{"compound": "monoclinic hafnium oxide", "system": "strontium replacing hafnium, charge -2, atom: Hf with 7 O at 2.00 to 2.29 Å, 3.3 Å from the defect", "method": "r²SCAN", "Bader charge of Hf (ground state) [e]": 2.62, "change in the Bader charge of Hf (from the perfect crystal) [e]": -0.03}